Task: estimate the GGA-PBEsol result for Ge2N2O in #44 (remark: doubtful).
Answer: mean nearest-neighbor separation 1.793 angstrom

Q: What does PBE+D3(BJ) give for V3ReS6Se2 in #156 (on the lattice of Mo3ReS6Se2)?
A: The mean nearest-neighbor separation is 2.380 angstrom and the average of the 6 shortest interatomic distances from the V site is 2.370 angstrom.